Calculated properties

crystal  space group  system  functional  remark  result
amorphous HfO2 with 6.7 OH per nm²  -  surface O atom (bonded to 3 Hf, and to Zr of the adsorbate; 2.6 Å below the adsorbate-free surface's top heavy atom) beside the adsorbed product of the step O-H* + Zr(NMe2)4 → O-Zr(NMe2)3* + HNMe2, coverage 0.84 per nm²  r²SCAN on r²SCAN+rVV10 geometries  one small patch, and a learned potential made the glass; the product may have lower forms  Bader charge of O (ground state) -1.36 e; Bader charge of O (with the core hole, counting its charge) -0.83 e
the first transition state in the aqueous cleavage of the Si-Si bond of SiF-Si at a corner of a ten-atom cage cut from silicon and capped with H, as on a (111) face (a cluster model of silicon) by OH⁻ with N(CH3)4⁺  -  3 further explicit waters, etchant at 1 mol/L, its parts already together, associative path; at this point: Si-O forms  ωB97M-V/SMD//B3LYP-D4  -  Si-Si Wiberg bond order (bond to the leaving group) 0.93; intrinsic atomic orbital charge on the central Si 0.61 e; intrinsic atomic orbital charge on the leaving Si 0.17 e; Si-O Wiberg bond order (forming bond) 0.06
gaseous CoEt(CO)4  -  name: tetracarbonyl(ethyl)cobalt  ωB97M-V//ωB97X-D3(BJ)  -  C 2p share of the extra electron's orbital in the rearranged anion 43 %; O 2p share of the extra electron's orbital in the rearranged anion 22 %; Co 3d share of the extra electron's orbital in the rearranged anion 14 %; C 2s share of the extra electron's orbital in the rearranged anion 10 %; share of the extra electron's orbital in the rearranged anion that lies outside the free atoms' occupied shells 7 %; root-mean-square radius of the extra electron's orbital in the rearranged anion 2.2 Å
a shorted capacitor of polar (Pca21) ZrO2 (001) between W(110) electrodes  -  8 cation planes thick, bcc W strained to fit the film, abrupt single-domain model, polarization counted from cubic fluorite, with 1/2 N added for each outermost cation at its top interface, polarized toward the top interface  LDA on r²SCAN+rVV10 geometries  the same calculation in HSE06 missed its lab check  electron barrier (interface that the polarization points away from) 1.24 eV; electron barrier (interface that the polarization points toward) 1.19 eV; hole barrier (interface that the polarization points away from) 2.58 eV; hole barrier (interface that the polarization points toward) 2.63 eV
WN  Pm-3m  Rh on W's site  PBEsol on r²SCAN geometries  not checked against measurements  solution energy (against bulk Rh and bulk W) 2.16 eV
α-cristobalite SiO2(101) at a hydroxyl coverage of 4.9 nm⁻² (one OH per silanol Si)  -  reaction O-AlMeCl* + N2H4 → O-AlCl(NHNH2)* + CH4 (co-reactant's ligand exchange; following O-H* + AlMe2Cl → O-AlMeCl* + CH4; the grafted Al is bonded to one O and one OH of the surface), computational cell spanning 1.63 nm^2  transition-state theory on HSE06-D3(BJ)//r²SCAN+rVV10 with a ωB97M-V cluster correction  r2SCAN+rVV10 missed its lab check on barriers; a lower path may exist  log10 of the rate of crossing the barrier in s⁻¹ (from the gas at 1 Torr, per free site, 300 °C) -1.0; log10 of the rate of crossing the barrier in s⁻¹ (from the gas at 1 Torr, per free site, 400 °C) -0.7; log10 of the rate constant of crossing the barrier in s⁻¹ (from the adsorbed state, 100 °C) -7.1; log10 of the rate constant of crossing the barrier in s⁻¹ (from the adsorbed state, 200 °C) -3.1; log10 of the rate constant of crossing the barrier in s⁻¹ (from the adsorbed state, 300 °C) -0.5; log10 of the rate constant of crossing the barrier in s⁻¹ (from the adsorbed state, 400 °C) 1.3
monoclinic gallium oxide  -  complex formed by a substitutional calcium impurity at the gallium site and a substitutional hafnium impurity at the gallium site, charge +1, spin 1/2, on the Ga site with 6 O at a mean 2.00 Å and the Ga site with 6 O at a mean 2.00 Å, about C1 symmetry, nucleus: O with 3 Ga at 1.84 to 1.97 Å, 2.77 Å from the atom with the most spin  HSE06  -  isotropic ¹⁷O hyperfine coupling a -14.4 MHz; axial ¹⁷O hyperfine coupling b (A∥ = a + 2b) -11.8 MHz; quadrupole coupling eQVzz/h of ¹⁷O 4.17 MHz; field-gradient asymmetry η 0.49; net spin on the atom (in its Voronoi cell) 0.066 electrons; net s spin on the atom (in its PAW sphere) 0.002 electrons
amorphous indium gallium zinc oxide with an atomic ratio of In:Ga:Zn = 2:1:3  -  O atom (neighbours Zn at 1.95 Å (which has 4 O), Zn at 1.96 Å (4 O), Ga at 1.98 Å (5 O), Zn at 2.09 Å (5 O)), pristine structure from quench run 7, 1 eV line broadening, absolute energy scale set by the measured peak of ZnO  LAK with a full core hole on r²SCAN geometries  such values missed their lab check; a learned potential made the glass  peak energy of the O K-edge absorption (5th of 6 peaks) 542.0 eV; peak energy of the O K-edge absorption (6th of 6 peaks) 543.5 eV
4H-silicon carbide  #186  complex formed by a substitutional chlorine impurity at the carbon site and a substitutional phosphorus impurity at the silicon site, 4H polytype, charge +1, spin 1/2, on the hexagonal site of C and the hexagonal site of Si, about Cs symmetry, nucleus: C with 4 Si at 1.88 to 1.90 Å, 4.4 Å from the atom with the most spin  PBEsol on HSE06 geometries  -  isotropic ¹³C hyperfine coupling a 21.5 MHz; axial ¹³C hyperfine coupling b (A∥ = a + 2b) 1.28 MHz; net spin on the atom (in its Voronoi cell) 0.014 electrons
Cu  Fm-3m  randomly placed Ag atoms on Cu sites, 12.0 per 100 lattice sites  PBEsol  -  root-mean-square displacement of the atoms from their lattice sites 0.08 Å; largest principal strain against the perfect crystal at equal volume (in any cell, uncertain by up to 2 points) 1.8 %
monoclinic zirconia  -  complex formed by a substitutional magnesium impurity at the zirconium site and hydrogen in an interstitial position, charge 0, spin 1/2, about C1 symmetry, nucleus: O with 1 H at 1.74 Å, 2 Zr at 2.07 to 2.12 Å and 1 Mg at 2.11 Å, 2.7 Å from the atom with the most spin  DD-PBE0 on HSE06 geometries  this charge is never the stable one  isotropic ¹⁷O hyperfine coupling a -7.67 MHz; axial ¹⁷O hyperfine coupling b (A∥ = a + 2b) -6.19 MHz; quadrupole coupling eQVzz/h of ¹⁷O 0.95 MHz; net spin on the atom (in its Voronoi cell) 0.035 electrons
Pd_i in amorphous Ru50Zr50  -  seeded in the largest open-volume sites and relaxed, site-averaged  r2SCAN  this method missed its lab check; a learned potential made the glass; single hops understate the barrier to diffusion  barrier of the easiest single hop 1.13 eV
InGaZnO4 in the amorphous phase  -  In atom (bonded to 5 O; 3.46 Å from the defect) at an O vacancy with one H 2.2 Å away (charge -1; as H on metal; the missing O was bonded to 1 In, 1 Ga and 1 Zn; the metals nearest to the vacant site are In at 1.6 Å, Ga at 1.7 Å, Zn at 2.5 Å, Zn at 2.7 Å and Ga at 3.7 Å)  LAK on r²SCAN geometries  such values missed their lab check, which had only other elements; a learned potential made the glass; metals trap two of the electrons, and in HSE06 such forms are almost never as stable as charge +1  quadrupole coupling C_Q of ¹¹⁵In 190 MHz
a parallel bilayer of MoSi2N4 in AbBcBbA BcCaCcB stacking  -  at -2% biaxial strain, sites lettered from the bottom, anions in capitals  rev-vdW-DF2  not checked against measurements  interlayer spacing between the facing atomic planes 2.998 Å; electrostatic potential step (vacuum above minus below) 107.3 mV; interlayer shear mode of rigid layers 16.4 cm-1; interlayer breathing mode of rigid layers 32.2 cm-1; mean electrostatic potential at the upper layer's atoms minus the lower's 104.8 mV
clean α-Al2O3(0001) surface  -  C atom (bonded to 2 H, and to O and Al of the surface) of intact adsorbed CH2, at a coverage of 0.73/nm²  r²SCAN ΔSCF on r²SCAN+rVV10 geometries  -  core-level C 1s binding energy (from the vacuum level of the adsorbate-free surface, calibrated to one measured line) 289.73 eV
single Br atom on free-standing single-layer 1H-MoS2 with a monovacancy in the upper S plane  -  -  RPBE-D3(0) on r²SCAN+rVV10 geometries  r2SCAN+rVV10 missed the one such barrier measured; bonds of the sheet break open; the atom probably desorbs more easily than it passes; partly strain, at r2SCAN+rVV10's lattice constant  barrier to pass through the sheet from where it lands (from above) 7.94 eV; barrier to pass through the sheet from where it lands (from below) 6.42 eV
ruthenium monosilicide  #221  zinc diffusing by the vacancy mechanism, Ru-site substitutional–vacancy pair, vacancy also on the Ru site  r2SCAN  not checked against measurements; an upper bound; activation energies built on it missed their lab check  migration barrier (in all three dimensions) 3.80 eV; top of the highest hop in which the guest moves (above the lowest guest-vacancy pair) 1.14 eV
V_O + H near the interface of a-Hf0.5Zr0.5O2 on a-SiO2  -  in the amorphous Hf0.5Zr0.5O2, 1.2 Å away from interface 1  HISS  one site in one model; the passivant doesn't stay bonded at the defect; includes a wider rearrangement of the stack; the same calculation in HSE06 missed its lab check  transition level above valence band of amorphous Hf0.5Zr0.5O2 (+3/+1) 3.65 eV
MFM capacitor at V = 0 (film: Pca21 Hf0.5Zr0.5O2 (111), both electrodes: Ru (0001))  -  6-cation-layer film, cation-ordered, strained hcp Ru electrodes matching the film, abrupt single domain, cubic fluorite taken as zero polarization, Al in place of Ru in the top electrode's first plane, the top interface at the tail of P  LDA on r²SCAN+rVV10 geometries  the same calculation in HSE06 missed its lab check  electron barrier (interface that the polarization points away from) 0.86 eV; electron barrier (interface that the polarization points toward) 1.68 eV; hole barrier (interface that the polarization points away from) 3.11 eV; hole barrier (interface that the polarization points toward) 2.29 eV
aqueous [Cr(HSO4)(H2O)5]²⁺  -  octahedral, quartet, ligand bound by 1 sulfuryl O, protonated at sulfuryl O; ligand, in any protonation state: sulfate  B3LYP-D4/C-PCM with no outer waters  -  bond length from Cr to the ligand's sulfuryl O 1.959 Å; shortest bond length from Cr to water 1.987 Å; longest bond length from Cr to water 2.019 Å
zinc-blende GaAs  F-43m  Mo on Ga's site, net spin 2 μB at charge +1 and 1 μB at charge 0  r2SCAN  the spin is unsure; such values missed their lab check  relaxation energy (charge +1, from the geometry of charge 0) 0.07 eV; Huang Rhys factor (charge +1, from the geometry of charge 0) 3.1; effective phonon energy (charge +1, along the +1/0 configuration coordinate) 19 meV; relaxation energy (charge 0, from the geometry of charge +1) 0.07 eV; Huang Rhys factor (charge 0, from the geometry of charge +1) 3.1; effective phonon energy (charge 0, along the +1/0 configuration coordinate) 20 meV
the second transition state in the aqueous cleavage of the Ti-O bond of Ti(OH)F2-OTi(OH)3 (a cluster model of TiO2) by HCl  -  3 further explicit waters, etchant at 1 mol/L, its parts already together, a path on which the metal first binds the new group; at this point: Ti-O breaks  B3LYP-D4/C-PCM  -  Ti-O distance (bond to the leaving group) 3.089 Å; magnitude of the imaginary frequency 58 cm-1
β-Si3N4(0001) with 6.0 NH2 and 6.0 NH per nm²  -  Sb atom (in C4H12N2Sb; bonded to 2 N, and to N of the surface) of the adsorbed product of the step N-H* + Sb(NMe2)3 → N-Sb(NMe2)2* + HNMe2, coverage 0.67 per nm²  PBEsol ΔSCF on r²SCAN+rVV10 geometries  not checked against measurements; the product may have lower forms; less sure, as electrons probably drifted into a level that the hole pulls down  core-level Sb 3d5/2 binding-energy shift (relative to Sb bonded to 3 N in gaseous Sb(NMe2)3) -1.16 eV
reaction [Bi(C2H8N2)(H2O)5]³⁺ + C2H8N2 ⇌ [Bi(C2H8N2)2(H2O)4]³⁺ + H2O in aqueous solution  -  ligand, in any protonation state: ethylenediamine  PBE0-D3(BJ)/SMD//B3LYP-D4 with no outer waters  the same calculation in ωB97M-V/SMD missed its lab check; the method's mean absolute error on like measurements is 10.0 log units  log10 of the binding constant at 25 °C 11.4
thermal ALD of HfN on Hf/N-terminated HfN(100) from Hf(N(CH3)2)3Cp, then N2H4  -  doses: 10 Pa for 2 s then 100 Pa for 10 s, with 5 s purges  a mean-field microkinetic model on rev-vdW-DF2 (worse than guessing on published processes)  this model missed its lab check; the model lacks some of a nitride's states, so a lack of growth may be false; growth from the precursor alone may be false; the model has no sink for the precursor's carbon, so any that stays limits growth; saturation is unsure, as dense layers rebuild the surface; self-limited growth, off the film's composition  net Hf growth per cycle (400 °C) 0.54 atoms/nm²; net N growth per cycle (400 °C) 0.72 atoms/nm²
Si(100)-(2×1), with one Cl on each dimer atom  -  Ta atom (in F5Ta; bonded to 5 F, and to Cl of the surface) of reacted TaF5 (turned into ClF5Ta (with Cl from the slab, on Si)), coverage 0.85 per nm²  r²SCAN ΔSCF on r²SCAN+rVV10 geometries  its lab check passed, but had no case like this; its calibration, in a metal, may not carry over; other products may be lower; less sure, as electrons probably drifted into a level that the hole pulls down; less sure for a transition metal in a compound  core-level Ta 4f7/2 binding energy (from the vacuum level of the adsorbate-free surface, calibrated to one measured line) 33.54 eV
Ge-Si oxidation reaction of Ge(OH)F2-SiH3 (a molecular model of SiGe) with aqueous peroxyacetic acid  -  microsolvated by 3 additional H2O, c(etchant) = 1 mol/L, oxidation in multiple steps  B3LYP-D4/C-PCM  this method missed its lab check; B3LYP-D4 and ωB97M-V disagree, so the saddle may be misplaced; ωB97M-V's barriers for Ge and SiGe are far above those from measured etch rates  Gibbs energy rise at 25 °C (between the two points that set ωB97M-V's barrier) 30.7 kJ/mol
aluminum nitride  -  complex formed by a substitutional lithium impurity at the aluminum site and hydrogen in an interstitial position, charge +1, spin 1, about Cs symmetry, nucleus: H with 1 N at 1.02 Å and 1 Li at 1.91 Å, part of the defect, 2.75 Å from the atom with the most spin  PBEsol on HSE06 geometries  the ground state is unsure  isotropic ¹H hyperfine coupling a 0.56 MHz; axial ¹H hyperfine coupling b (A∥ = a + 2b) 1.09 MHz; net spin on the atom (in its Voronoi cell) 0.009 electrons
alpha-quartz germanium dioxide  #152  complex formed by a substitutional hafnium impurity at the germanium site and a substitutional silicon impurity at the germanium site, charge 0, C1 symmetry, local vibrational mode: the 3rd highest of 9, mainly a stretch of O-Si  r2SCAN  may lie within the host's longitudinal optical band  share of the mode's kinetic energy (on an O 1.64 Å from the defect's Si) 0.59; share of the mode's kinetic energy (on the defect's Si) 0.17; share of the mode's kinetic energy (on an O 1.63 Å from the defect's Si) 0.03
a shorted capacitor of polar (Pca21) Hf0.5Zr0.5O2 (001) between Mo(110) electrodes  -  8 cation planes thick, ordered alloy, bcc Mo strained to fit the film, abrupt single-domain model, polarization counted from cubic fluorite, with 1/2 F added for each outermost cation at its top interface, at the top electrode  PBEsol with a finer k-mesh on r²SCAN+rVV10 geometries  the same calculation in r2SCAN+rVV10 missed its lab check; includes any change in the interface's bonding  change in the electron barrier on polarization switching (pointing away from the electrode minus toward it) -0.47 eV
aqueous cleavage of the Si-O bond of SiH(SiH3)2-OH (a cluster model of silicon) by water (helped by H3PO4)  -  3 extra explicit H2O, [etchant] = 1 M, associative pathway  r²SCAN-D4/SMD//B3LYP-D4  this method missed its lab check  Gibbs energy of the reactant complex relative to the separated reactants (25 °C) 5.8 kJ/mol; Gibbs energy of the first transition state relative to the separated reactants (Si-O forms and H transfer, 25 °C) 61.8 kJ/mol; Gibbs energy of the intermediate relative to the separated reactants (adduct, 25 °C) 62.1 kJ/mol; Gibbs energy of the product complex relative to the separated reactants (25 °C) 15.8 kJ/mol
non-crystalline In-Ga oxide of metal composition In:Ga = 1:1  -  In atom (bonded to 6 O; 3.56 Å from the defect) at interstitial H (charge -1; as a hydroxyl; nearest metals Ga at 2.3 Å, Ga at 2.5 Å, In at 2.5 Å, In at 3.2 Å and In at 3.2 Å)  HSE06 on r²SCAN geometries  such values missed their lab check, which had only other elements; a learned potential made the glass; metals trap two of the electrons, and in HSE06 such forms are almost never as stable as charge +1; includes a lasting rearrangement of the glass  quadrupole coupling C_Q of ¹¹⁵In -301 MHz